orthorhombic Ba2BiAlS5 (Cmc21, No. 36) | r2SCAN and r2SCAN+rVV10 | highest linear electro-optical (Pockels) coefficient: 4.52 pm/V | max. electro-optic FOM (n³r): 63.8 pm/V | maximum n³r/ε with ε along the applied field: 2.68 pm/V
LaBiO2S (P3m1) | DFT-r2SCAN | highest linear electro-optical (Pockels) coefficient: 10.1 pm/V | max. electro-optic FOM (n³r): 171 pm/V | maximum n³r/ε with ε along the applied field: 4.81 pm/V
PON (I212121) | DFT-r2SCAN | highest linear electro-optical (Pockels) coefficient: 1.72 pm/V | max. electro-optic FOM (n³r): 8.91 pm/V | maximum n³r/ε with ε along the applied field: 1.49 pm/V
tetragonal AgCuCdSiS4 (I-4, No. 82) | DFT-r2SCAN | highest linear electro-optical (Pockels) coefficient: 1.85 pm/V | max. electro-optic FOM (n³r): 30.3 pm/V | maximum n³r/ε with ε along the applied field: 3.24 pm/V
enargite-type Cu3PS4 | DFT-r2SCAN | highest linear electro-optical (Pockels) coefficient: 2.02 pm/V | max. electro-optic FOM (n³r): 54.3 pm/V | maximum n³r/ε with ε along the applied field: 5.33 pm/V
tetragonal AgMgAsO4 (I-4, No. 82) | DFT-r2SCAN | highest linear electro-optical (Pockels) coefficient: 3.69 pm/V | max. electro-optic FOM (n³r): 17.7 pm/V | maximum n³r/ε with ε along the applied field: 2.34 pm/V
monoclinic CaLaMgNbO6 (Cm, No. 8) | DFT-r2SCAN | highest linear electro-optical (Pockels) coefficient: 10.5 pm/V | max. electro-optic FOM (n³r): 93.9 pm/V | maximum n³r/ε with ε along the applied field: 2.08 pm/V
orthorhombic La4O4SeS2 (Amm2, No. 38) | DFT-r2SCAN | highest linear electro-optical (Pockels) coefficient: 2.48 pm/V | max. electro-optic FOM (n³r): 46.0 pm/V | maximum n³r/ε with ε along the applied field: 3.66 pm/V
tetragonal CdMoTeO6 (P-421m, No. 113) | r2SCAN and r2SCAN+rVV10 | highest linear electro-optical (Pockels) coefficient: 4.87 pm/V | max. electro-optic FOM (n³r): 44.6 pm/V | maximum n³r/ε with ε along the applied field: 2.91 pm/V
monoclinic BaMo2TeO9 (P21, No. 4) | DFT-r2SCAN | highest linear electro-optical (Pockels) coefficient: 9.00 pm/V | max. electro-optic FOM (n³r): 78.6 pm/V | maximum n³r/ε with ε along the applied field: 3.63 pm/V
triclinic Zr7O11N2 (P1, No. 1) | DFT-r2SCAN | highest linear electro-optical (Pockels) coefficient: 2.65 pm/V | max. electro-optic FOM (n³r): 34.7 pm/V | maximum n³r/ε with ε along the applied field: 1.04 pm/V
tetragonal Zn3BeS4 (I-42m, No. 121) | DFT-r2SCAN | highest linear electro-optical (Pockels) coefficient: 1.48 pm/V | max. electro-optic FOM (n³r): 18.2 pm/V | maximum n³r/ε with ε along the applied field: 2.19 pm/V
half-Heusler ZrRhBi | DFT-r2SCAN | highest linear electro-optical (Pockels) coefficient: 1.62 pm/V | max. electro-optic FOM (n³r): 117 pm/V | maximum n³r/ε with ε along the applied field: 4.84 pm/V | refractive index (RI): 4.161
MgCdTe2 (Pm) | r2SCAN and r2SCAN+rVV10 | highest linear electro-optical (Pockels) coefficient: 4.13 pm/V | max. electro-optic FOM (n³r): 59.1 pm/V | maximum n³r/ε with ε along the applied field: 7.21 pm/V
chalcopyrite BeSiAs2 | DFT-r2SCAN | highest linear electro-optical (Pockels) coefficient: 0.94 pm/V | max. electro-optic FOM (n³r): 28.0 pm/V | maximum n³r/ε with ε along the applied field: 2.63 pm/V
triclinic In3ZrF7 (P1, No. 1) | r2SCAN and r2SCAN+rVV10 | highest linear electro-optical (Pockels) coefficient: 18.8 pm/V | max. electro-optic FOM (n³r): 168 pm/V | maximum n³r/ε with ε along the applied field: 7.01 pm/V